First-principles data

formula & space group & system & theory & result \\
\hline
rhombohedral cerium magnesium nitride (CeMgN$_{2}$) & No. 166 & - & DFT (r2SCAN) & shear modulus G 61 GPa; Young's modulus E 159 GPa \\
CsKS & P4/nmm & - & TDDFT on the F centre (PBE0, in an embedded cluster) & band-averaged optical absorption energy of the F centre calculated with TD-DFT 2.28 eV; TD-DFT energy of the lowest component of the F-centre absorption band 2.196 eV; F-band splitting from TDDFT 0.13 eV \\
hexagonal lithium praseodymium phosphide (LiPrP) & No. 194 & - & r2SCAN+rVV10 & density 4.96 g/cm^3; energy relative to the most stable decomposition products 15 meV per atom; total DOS at the Fermi energy 0.38 per eV per atom \\
tetragonal lithium nickel vanadium oxide (LiNiVO$_{4}$) & No. 91 & (100) face, on: anion & r2SCAN+U & ΔE_H* (anion site) -0.36 eV \\